Computed values

KAgBr4 (space group C2/c) by r²SCAN+rVV10 -> electron effective mass along a direction 3° from [10−1] 3.2 mₑ, electron effective mass along a direction 14° from [101] 6.3 mₑ, electron effective mass along b 6.6 mₑ
C3H10N9NaO5 (space group Pc) by r²SCAN+rVV10 -> electron effective mass along b 6.8 mₑ
Fr2TaOCl5 (space group I4mm) by r²SCAN+rVV10 -> ab-plane effective electron mass 1.3 mₑ, conduction-band effective mass along c 13 mₑ
Rb2AgSbS4 (space group P21/c) by r²SCAN+rVV10 -> electron effective mass at 16° from the normal to the bc plane 0.46 mₑ, electron effective mass along b 0.48 mₑ, effective electron mass at 16° to the c direction 0.58 mₑ
Sr2WO5 (space group Pnma) by r²SCAN -> electron effective mass along b 0.54 mₑ, conduction-band effective mass along c 15 mₑ, electron effective mass along a 24 mₑ
In2CrSnCl6 (space group P-1) by r²SCAN+U+rVV10 -> electron effective mass along b 1.4 mₑ, electron effective mass in a direction tilted 8 degrees from the a axis 12 mₑ
MgTi2O4 (space group I41/a) by r²SCAN+U -> ab-plane effective electron mass 1.1 mₑ, conduction-band effective mass along c 2.7 mₑ
ordered CaHf0.5Ti0.5N2 (space group P2/m) by r²SCAN -> electron effective mass along b 0.29 mₑ, electron effective mass along a direction 2° from [101] 0.31 mₑ, effective mass of electrons in the [10−1] direction 0.52 mₑ
BaNi3(CO3)4 (space group R32) by r²SCAN+U -> ab-plane effective electron mass 3.8 mₑ, conduction-band effective mass along c 41 mₑ
Sr4ScMoO8 (space group P2/m) by r²SCAN+U -> electron effective mass along a 0.61 mₑ, electron effective mass along b 0.63 mₑ
Tl3IF2 (space group P21/m) by r²SCAN+rVV10 -> me* at 2° from the ab-plane normal 0.34 mₑ, electron effective mass in a direction tilted 2 degrees from the a axis 0.56 mₑ, electron effective mass along b 0.68 mₑ
OsO4 (space group C2/c) by r²SCAN+rVV10 -> electron effective mass along b 2.2 mₑ, effective electron mass at 16° to the c direction 2.3 mₑ, electron effective mass at 16° from the normal to the bc plane 4.5 mₑ
Sr4BiSbO (space group I4mm) by r²SCAN+rVV10 -> ab-plane effective electron mass 0.20 mₑ, conduction-band effective mass along c 0.92 mₑ
K2GaCl4F (space group P4/mmm) by r²SCAN+rVV10 -> ab-plane effective electron mass 0.52 mₑ, conduction-band effective mass along c 0.72 mₑ
scandium tellurate (Sc2TeO6) (space group P42/mnm) by r²SCAN -> ab-plane effective electron mass 6.5 mₑ, conduction-band effective mass along c 0.70 mₑ
V4O7F5 (space group P1) by r²SCAN+U -> effective mass of electrons in the [1−10] direction 0.93 mₑ, electron effective mass along a direction 3° from [110] 2.1 mₑ